Simulation summary

When Ti<sub>4</sub>N<sub>3</sub> (space group I4/mmm, #139) is calculated with N12, the density of states N(E) averaged over approximately E<sub>F</sub> ± 0.2 eV is 0.575 states/eV per atom.